crystal & symmetry & case & functional & remark & result \\
\hline
HfZrO$_4$ (hafnium zirconate) & #7 & carbon substituting for oxygen next to silicon substituting for hafnium (C$_{O}$–Si$_{Hf}$), polar ortho. phase, Hf and Zr (001) planes stacked alternately, O site of coordination number 4, net charge +2, C1 defect symmetry & HSE06 at r2SCAN's lattice & - & average distance between the defect C atom and 2 neighboring O atoms 1.458 Å; average distance between the defect Si atom and 2 neighboring O atoms 1.702 Å \\
rutile SnO2 & P42/mnm & interstitial Ag, in the lowest form on its migration path & GGA-PBEsol & not checked against measurements & lowest eigenvalue of the elastic dipole tensor in charge state +1, with the Fermi level at the VBM (positive for lattice expansion) 12.1 eV; second-largest principal value of the elastic dipole tensor P$_{ij}$ at q = +1 with the Fermi level at the valence band edge (positive sign for expansion) 15.7 eV; P$_1$ in the +1 charge state for E$_F$ = E$_v$ (elastic dipole principal values ordered P$_1$ ≥ P$_2$ ≥ P$_3$, positive for dilatation of the crystal) 15.7 eV \\
dissociation step *SiH(CH$_3$)$_3$ → *SiH(CH$_3$)$_2$ + *CH$_3$ on Cl/Mo(110) with 8.0 Cl atoms per nm² already on the surface & - & simulation cell of 1.12 nm² in the surface plane & harmonic transition-state theory on r2SCAN+rVV10//rev-vdW-DF2 & the same calculation in rev-vdW-DF2 missed its lab check on clean surfaces' barriers; the barrier may be too high, as the path starts above the reactants' lowest state; the layer rearranges into a higher form than its reference, and a lower one may exist; may be too fast, as any rise to the separated fragments isn't counted & lg(k$_{fwd}$/s⁻¹) at 200 °C -14.8; lg(k$_{fwd}$/s⁻¹) at 300 °C -10.4; lg(k$_{fwd}$/s⁻¹) at 400 °C -7.4; log10(s$_r$) at 300 °C, with s$_r$ the reactive sticking coefficient without blocking by the layer -23.1 \\
silicon (100) surface in the 2×1 reconstruction with one fluorine atom bonded to each dimer atom & - & C atom (in CH2O2; bonded to H and 2 O, and to Si of the surface) of reacted HCOOH (inserted into a surface Si-Si bond), 0.85 nm⁻² coverage & PBEsol ΔSCF on r2SCAN+rVV10 geometries & not checked against measurements; other products may be lower & C 1s CLS (ref. C bonded to H and 2 O in HCOOH gas) -2.21 eV \\
ceria (cerium(IV) oxide) & - & argon interstitial (Ar$_{i}$), Δμ$_i$ = 0 for all elements, relative to the elemental phases & r2SCAN with HSE06 band edges & a lower state may be missing; not checked against measurements & formation energy (E$_F$ = E$_g$/2) 5.35 eV; energetically most favorable charge state, Fermi level halfway between VBM and CBM 0.00 e \\
unsupported (100) nanosheet comprising 6 cationic layers of orthorhombic Pca21-ZrO$_2$ & - & dysprosium substituted for zirconium in the second cation layer, 2 Dy and 1 oxygen vacancy per 51 Å² (1×2) cell, bare surfaces, polar axis along c & one-shot HSE06 on r2SCAN+rVV10 orbitals and geometries & the same calculation in r2SCAN+rVV10 missed its lab check; the doped film is only metastable; the doped film is only metastable with the dopants in the middle; includes a rearrangement of a face with the dopants in the middle & segregation energy of Dy from the film's middle, negative if favorable -0.103 eV per Dy \\
Ru(0001), with a quarter layer of O in hcp hollows (2×2) & - & surface Ru atom (bonded to O and 9 Ru, and to C of the adsorbate; 1.1 Å below the adsorbate-free surface's top heavy atom; one of 2 alike) beside intact adsorbed C2H2, coverage 0.99 per nm² & r2SCAN ΔSCF on r2SCAN+rVV10 geometries & - & E$_B$(Ru 3d5/2) (E$_F$ = 0, calibrated to one experimental line) 280.12 eV; Ru 3d5/2 binding energy shift relative to the substrate peak 0.12 eV; Ru 3d5/2 XPS shift due to initial-state effects, measured from the substrate's own peak 0.12 eV; Ru 3d5/2 core-level shift from the substrate line (final-state part only) 0.00 eV \\
cubic RuSi (ruthenium monosilicide) & #221 & zinc diffusion by exchange with a vacancy, substitutional on the Ru site, paired with V_Ru & optB86b-vdW on r2SCAN geometries & not checked against measurements & solute–vacancy binding energy (positive = attractive) 0.18 eV \\
bare (0001)-oriented β-Si$_3$N$_4$ surface & - & N atom (bonded to 2 C and Ta; one of 3 alike) of intact adsorbed Ta(NMe2)5, 0.67 nm⁻² coverage & PBEsol ΔSCF on r2SCAN+rVV10 geometries & not checked against measurements; the surface is metastable, as it has a lower form; at best metastable, as a reacted form is lower & ΔBE(N 1s) referenced to N with 2 C neighbors and one Ta neighbor in gaseous Ta(NMe2)5, 5-atom average 1.22 eV \\
amorphous In-Zn-O with In:Zn = 5:1 & - & O atom (bonded to 3 In at 2.05 to 2.13 Å), defect-free, melt-quenched sample 3 & HSE06 on r2SCAN geometries & such values missed their lab check; a learned potential made the glass & ¹⁷O NMR quadrupolar coupling parameter C_Q 4.13 MHz \\
monoclinic gallia & - & nitrogen substituting for oxygen next to a hydrogen interstitial (N$_{O}$–H$_{i}$), O site, CN = 3 (Ga), d$_{avg}$ = 1.87 Å, M = 1 μB (q = +1), 0 μB (q = 0), metastable at q = +1 & HISS & one charge is never the lowest (negative U); this method missed its lab check & transition level ε(+/0) measured from the VBM 0.96 eV; transition level ε(+/0) measured down from the CBM 4.43 eV \\
HF attack on the Si-O bond of Si(C(CH$_3$)$_3$)(OH)$_2$-OSiH$_3$ in water (cluster model of a low-k dielectric or a silane monolayer) & - & 3 additional explicit water molecules, 1 M etchant, associative mechanism & LC-ωPBE-D3(BJ)/SMD//B3LYP-D4 & this method missed its lab check; the change with temperature is unreliable & per-bond log10 TST rate (rate in s⁻¹) for 1 M etchant at T = 80 °C -0.9 \\
a-InGaZnO$_4$ obtained at a quenching rate of 3 K ps⁻¹ & - & In atom (neighbours O at 2.06, 2.08, 2.12, 2.16 and 2.24 Å; nearest metal Ga at 3.13 Å; 4.81 Å from the defect) at an O vacancy holding one H (charge 0; as H on metal; the missing O was bonded to 1 In, 1 Ga and 2 Zn; nearest metals Ga at 2.0 Å, In at 2.1 Å, Zn at 2.1 Å, Ga at 2.9 Å and Zn at 3.3 Å) & r²SCAN & a learned potential made the glass; this form is never the stable one in HSE06 & atomic s spin population ρ$_s$ in the PAW sphere 0.001 electrons; p-projected spin density integrated over the atomic PAW sphere 0.001 electrons; d-orbital spin population in the atom's PAW sphere 0.000 electrons \\
a-Al$_2$O$_3$ (7.2 F/nm²) & - & surface Al atom (bonded to F and 4 O, and to Cl of the adsorbate; 1.9 Å below the adsorbate-free surface's top heavy atom) beside intact adsorbed Cl2, 0.90 nm⁻² coverage & r2SCAN ΔSCF on r2SCAN+rVV10 geometries & its lab check passed, but had no case like this; one small patch, and a learned potential made the glass; the surface is metastable, as it has a lower form; its calibration, in a metal, may not carry over & BE(Al 2p3/2) relative to E$_{vac}$ of the surface prior to adsorption (single-line experimental calibration) 81.94 eV \\
atomic H on the Al/Ru-terminated RuAl(110) surface & - & the most weakly bound atom of an adsorbed layer of 10.5 H atoms/nm² (8 per cell), with the others left on the surface, most stable site & rev-vdW-DF2 & - & vertical position of H above the clean surface's outermost atoms 1.36 Å; nearest-neighbor H–Ru distance 1.64 Å; distance from H to its nearest H neighbor in the adlayer 2.16 Å; partial charge on H from Bader analysis -0.24 e \\
AlH3(N(CH3)3) adsorbed on Al/Ni-terminated NiAl(110) precovered with 0.6 iPr-amd per nm² & - & 1.64 nm² cell, iPr-amd: N,N'-diisopropylacetamidinate & optB88-vdW//rev-vdW-DF2 & the same calculation in rev-vdW-DF2 missed its lab check on clean surfaces; the clean surface's cell may differ in width & ΔE$_{ads}$ relative to the clean surface (positive = weaker adsorption) 0.00 eV \\